wurtzite gallium mononitride; phonons at Γ and the response to a field (r²SCAN); static permittivity, as AMSET was given it 9.9; polar phonon's effective energy 91 meV
Mn4Al11 in P-1; DFT-r2SCAN; density 4.02 g/cm³; energy above competing phases 9 meV/atom; cohesive energy 3.72 eV/atom; states at Fermi level 0.30 per eV per atom
(-111)-oriented Sr6Nb2O11 surface in P1; r²SCAN+rVV10 (remark: perhaps lowered by a distortion); surface energy 1.2 J/m2
La3Tl in Pm-3m; DFT-r2SCAN; formation energy -0.3 eV/atom